Computed values

Crystal & Case & Method & Remark & Result \\
\hline
TiN(111) with a complete O monolayer at the would-be N positions and 1/3 ML of H bound to O & surface Ti atom (bonded to 3 O, and to 2 O of the adsorbate; 0.8 Å above the adsorbate-free surface's top heavy atom) beside reacted O3 (split into O (on Ti) and O2 (on Ti)), at a coverage of 1.08/nm² & r2SCAN ΔSCF on r2SCAN+rVV10 geometries & its lab check passed, but had no case like this; an idealized termination; its calibration, in a metal, may not carry over; other products may be lower & core-level Ti 2p3/2 binding energy (from the Fermi level, calibrated to one measured line) 456.10 eV \\
TiN(001)/monoclinic HfO2(010)/TiN(001) capacitor with excess oxygen (3.7 atoms/nm²) & Ti atom (bonded to 5 N at 2.03 to 2.13 Å and 1 O at 2.14 Å; bonded to the added O; 2.2 Å into the electrode from the electrode's outer plane) at interstitial O (2.3 Å into the electrode from the electrode's outer plane) in a stack & r2SCAN ΔSCF & atoms' shifts narrowly missed their lab check; one small model of the interface; includes a wider rearrangement of the stack; atoms move off their sites & core-level Ti 2p3/2 binding energy (from the Fermi level, calibrated to one measured line) 455.21 eV; core-level Ti 2p binding-energy shift (relative to the mean line inside the electrode without the defect) 0.24 eV \\
clean (001)-oriented C54 TiSi2 surface & surface Ti atom (bonded to H and 7 Si, and to C of the adsorbate; level with the adsorbate-free surface's top heavy atom) beside intact adsorbed SiMe3(NHSiMe3), at a coverage of 0.64/nm² & PBEsol ΔSCF on r2SCAN+rVV10 geometries & its lab check passed, but had no case like this; the thin slab distorts; the surface is metastable, as it has a lower form; its calibration, in a metal, may not carry over; a bond of the surface opens & core-level Ti 2p3/2 binding energy (from the Fermi level, calibrated to one measured line) 453.88 eV \\
bare TiO2 anatase (101) surface & surface Ti atom (bonded to 5 O; 0.9 Å below the surface's top heavy atom; one of 6 alike) & HSE06 ΔSCF on r2SCAN+rVV10 geometries & its calibration, in a metal, may not carry over; less sure for a transition metal in a compound & core-level Ti 2p3/2 binding energy (from the vacuum level, calibrated to one measured line) 463.49 eV \\
TiN(111)/Hf0.5Zr0.5O2 (orthorhombic)/TiN(111) + 5.6 O/nm² & Ti atom (bonded to 3 N at 1.98 to 2.09 Å, 2 O at 2.17 to 2.18 Å and 1 Cl at 2.43 Å; bonded to the added Cl; in the electrode's outer plane that the polarization points away from) at Cl on O's site (1.6 Å into the orthorhombic Hf0.5Zr0.5O2 from the electrode's outer plane that the polarization points away from) in a stack & LAK ΔSCF on r2SCAN geometries & atoms' shifts narrowly missed their lab check; one small model of the interface; the oxide has a head-to-head domain wall & core-level Ti 2p3/2 binding energy (from the Fermi level, calibrated to one measured line) 454.50 eV; core-level Ti 2p binding-energy shift (relative to the mean line inside the electrode without the defect) -0.52 eV \\